{"compound": "Na4BaAs2", "space_group": "R-3m, #166", "system": "+3% biaxial strain in (10-10), no Poisson relaxation", "method": "r2SCAN", "theoretical band-gap energy [eV]": 0.92}